DFT results

r2SCAN run on amorphous InGaZnO4 of low density (4.75 g/cm³), O atom (bonded to 3 In; 3.28 Å from the defect) at an O vacancy holding one H (charge +1; as H on metal; the missing O was bonded to 3 In; nearest metals In at 2.2 Å, In at 2.2 Å, In at 3.0 Å, Zn at 3.2 Å and In at 3.7 Å) (remark: not checked against measurements; a learned potential made the glass; without the cell's charged background, about 0.2 eV higher per unit of positive charge; with the core hole its sign may differ) finished: O 1s binding energy shift in the initial-state approximation, relative to the O mean in the pristine film = 0.11 eV, change in the atom's initial-state O 1s binding energy on introducing the defect = 0.18 eV